Formula; Case; Functional; Remark; ¹⁷O NMR quadrupolar coupling parameter C_Q [MHz]
melt-quenched amorphous InGaZnO4 (quench rate 270 K/ps); O atom (bonded to 2 In and 2 Zn at 2.06 to 2.21 Å), defect-free, quenched sample 6; r2SCAN with semicore states; "such values missed their lab check; a learned potential made the glass"; 4.62